Computed values

compound & case & method & remark & Y 3d binding energy shift with respect to the corresponding site in the pristine bulk [eV] & Y 3d binding energy minus its site-averaged value in the defect-free lattice [eV] \\
\hline
cubic yttria & Sn$_{\mathrm{Y}}$ defect, charge -1, on the Y site with 6 O at 2.28 Å, atom: Y with 6 O at 2.17 to 2.39 Å, 3.6 Å from the defect & PBEsol ΔSCF on r2SCAN geometries & such values missed their lab check, which had only other elements & -0.46 & -0.48 \\